With DD-PBE0 on HSE06 geometries, we obtain for the point defect Tc_Si in low quartz (SiO2) (charge 0, spin 1/2, about C2 symmetry, nucleus: Si with 4 O at 1.60 to 1.62 Å, 3.16 Å from the atom with the most spin, mean of 2 alike) (remark: the ground state is unsure; the isotropic part lacks core polarization) an isotropic ²⁹Si hyperfine parameter A_iso of -0.21 MHz and an anisotropic ²⁹Si hyperfine constant b (A∥ = a + 2b) of -0.67 MHz.
With PBEsol on HSE06 geometries, we obtain for Si on Hf's site next to Ti on Hf's site in HfSiO4 [I41/amd] (charge +1, spin 1/2, about C1 symmetry, nucleus: Si with 4 O at 1.56 to 1.68 Å, 1.68 Å from the atom with the most spin) (remark: the isotropic part lacks core polarization) an isotropic ²⁹Si hyperfine parameter A_iso of 23.0 MHz and an anisotropic ²⁹Si hyperfine constant b (A∥ = a + 2b) of -0.56 MHz.
With HSE06, we obtain for the point defect Ti_i in diamond cubic Si [Fd-3m, no. 227] (charge 0, spin 1, about C3v symmetry, nucleus: Si with 4 Si at 2.36 Å, 5.96 Å from the atom with the most spin, mean of 3 alike) (remark: the ground state is unsure; the isotropic part lacks core polarization) an isotropic ²⁹Si hyperfine parameter A_iso of 5.69 MHz and an anisotropic ²⁹Si hyperfine constant b (A∥ = a + 2b) of -0.08 MHz.
With HSE06, we obtain for the point defect Ni_Si in zincblende SiGe (an ordered alloy, charge -2, spin 1, about C3v symmetry, nucleus: Si with 4 Ge at 2.38 to 2.41 Å, 4.02 Å from the atom with the most spin, mean of 3 alike) (remark: rough, as it's sensitive to the k-mesh; the isotropic part lacks core polarization) an isotropic ²⁹Si hyperfine parameter A_iso of 4.49 MHz and an anisotropic ²⁹Si hyperfine constant b (A∥ = a + 2b) of 0.16 MHz.
Calculations on Al on Si's site next to B on C's site in 3C-SiC [F-43m] (3C polytype, charge -1, spin 1/2, about C3v symmetry, nucleus: Si with 4 C at 1.86 to 1.90 Å, 4.89 Å from the atom with the most spin, mean of 3 alike) with HSE06 (remark: the isotropic part lacks core polarization) yield an isotropic ²⁹Si hyperfine parameter A_iso of -6.30 MHz and an anisotropic ²⁹Si hyperfine constant b (A∥ = a + 2b) of -1.35 MHz.